First-principles data

SiB$_{2}$O$_{5}$ (space group P2$_{1}$2$_{1}$2$_{1}$, No. 19)
functional: r2SCAN
theoretical density: 2.78 g cm⁻³
decomposition energy (negative if stable): 82 meV/atom
crystal binding energy relative to isolated atoms: 6.51 eV atom⁻¹

HgInBiTe (space group Cmmm, No. 65), start: HSE06
functional: G₀W₀@HSE06 with spin-orbit coupling
energy margin of the class assignment at the G0W0 level: 0.17 eV
signed inversion gap at the G0W0 level (negative when bands are inverted): -0.17 eV
persistent inversion energy in the single-shot GW approximation: -0.17 eV